MACE-MPA-0 (machine-learned potential) predicts that Ba3Sr3Sn2O2 (space group R-3m) has a Hill shear modulus of 30.92 GPa, a Hill Young's modulus EH of 75.49 GPa, a C11 of 86.21 GPa, a C12 of 23.87 GPa, a C13 of 23.54 GPa and a C33 of 91.31 GPa.
GGA-PBEsol predicts that PbSn4S5 (space group I4) has a Hill shear modulus of 29.78 GPa, a Hill Young's modulus EH of 73.96 GPa, a C11 of 129.3 GPa, a C12 of 29.34 GPa, a C13 of 4.22 GPa and a C33 of 103.0 GPa.
PET-MAD-S 1.6 (machine-learned potential) predicts that Ti2TaAl9 (space group C2/m) has a Hill shear modulus of 93.87 GPa, a Hill Young's modulus EH of 217.5 GPa, a νH of 0.159, an aggregate compressional wave velocity VP of 7.088 km s⁻¹, an aggregate shear-wave velocity VS of 4.514 km s⁻¹ and a Debye temperature from elastic constants of 591.2 K.
SevenNet-l3i5 (machine-learned potential) predicts that V11Mo (space group Immm) has a Hill shear modulus of 48.29 GPa, a Hill Young's modulus EH of 133.2 GPa, a νH of 0.379, an aggregate compressional wave velocity VP of 6.103 km s⁻¹, an aggregate shear-wave velocity VS of 2.693 km s⁻¹ and a Debye temperature from elastic constants of 378.8 K.
r²SCAN+D3(BJ) predicts that AsPTe3 (space group C2/m) has a Hill shear modulus of 23.28 GPa, a Hill Young's modulus EH of 57.30 GPa, a highest zone-center phonon frequency of the computed cell of 266.2 cm^-1 and a νH of 0.231.
MACE-MPA-0 (machine-learned potential) gives Cr4Ru8BeSn3 (space group Pm-3m) (remark: not the ground state) a Hill shear modulus of 83.48 GPa, a Hill Young's modulus EH of 218.3 GPa, a highest zone-center phonon frequency of the computed cell of 367.2 cm^-1, a mixing energy relative to CrRu2Sn and CrRu2Be in the Fm-3m structure of 39.62 meV atom⁻¹, a νH of 0.308 and an aggregate compressional wave velocity VP of 5.488 km s⁻¹.
HSE06 hybrid DFT gives NaAg3ZrSeS3 (space group R3m) a Hill shear modulus of 13.37 GPa, a Hill Young's modulus EH of 34.99 GPa, a mixing energy relative to NaAg3ZrSe4 and NaAg3ZrS4 in the P-43m structure of -0.620 meV atom⁻¹, a νH of 0.309, an aggregate compressional wave velocity VP of 3.361 km s⁻¹ and an aggregate shear-wave velocity VS of 1.768 km s⁻¹.
EAM (force field) gives Pt4NiAu (space group P4/mmm) a Hill shear modulus of 47.28 GPa, a Hill Young's modulus EH of 132.2 GPa, a C11 of 337.1 GPa, a C12 of 182.7 GPa, a C13 of 194.6 GPa and a C33 of 211.4 GPa.
SevenNet-l3i5 (machine-learned potential) gives La6As3BiSb2 (space group C2/m) a Hill shear modulus of 27.35 GPa, a Hill Young's modulus EH of 70.28 GPa, a highest zone-center phonon frequency of the computed cell of 139.6 cm^-1, a mixing energy relative to La2AsBi and La2AsSb in the P4/mmm structure of -0.711 meV atom⁻¹, a νH of 0.285 and an aggregate compressional wave velocity VP of 3.774 km s⁻¹.
PET-OMAD-S+D3(BJ) (machine-learned potential) predicts that PbZnTe2 (space group P3m1) has a Hill shear modulus of 12.48 GPa, a Hill Young's modulus EH of 33.12 GPa, a C11 of 59.95 GPa, a C12 of 28.46 GPa, a C13 of 18.44 GPa and a C33 of 43.49 GPa.
PET-OMat-S (machine-learned potential) predicts that Mn3Ge2 (space group R-3m) has a Hill shear modulus of 71.89 GPa, a Hill Young's modulus EH of 174.5 GPa, a C11 of 243.4 GPa, a C12 of 89.33 GPa, a C13 of 16.28 GPa and a C33 of 202.3 GPa.
GGA-PBEsol gives ZnHg3Se4 (space group Cm) a Hill shear modulus of 16.05 GPa, a Hill Young's modulus EH of 43.67 GPa, a highest zone-center phonon frequency of the computed cell of 193.5 cm^-1, a mixing energy relative to ZnSe and HgSe in the P63mc structure of 17.20 meV atom⁻¹, a νH of 0.360 and an aggregate compressional wave velocity VP of 3.123 km s⁻¹.